First-principles data

Compound & Symmetry & Case & Theory & Remark & Result \\
\hline
RuNb3Ta & #8 & - & DFT-PBEsol & - & mean atomic volume 16.6 Å³ per atom \\
La6Ir2CoAu & R3 & Ru substituting for Ir (next to 1 Au and 6 La), 1 in 6 & DFT-r2SCAN & - & unit-cell parameter a 7.231 angstrom; unit cell dimension c 20.01 angstrom; ⟨d⟩ from the doped site to its 7 NNs 2.927 angstrom; relative change in mean atomic volume -0.549 % \\
Nb3ReSe8 & Cm & - & rev-vdW-DF2 & - & electronic DOS in a window of about ±0.4 eV centered on the Fermi energy 0.451 states/eV per atom \\
InNiRbCl6 & #149 & - & MACE-MPA-0 (machine-learned potential) & without LO-TO splitting & maximum zone-center phonon frequency (no LO-TO splitting) 266 cm⁻¹ \\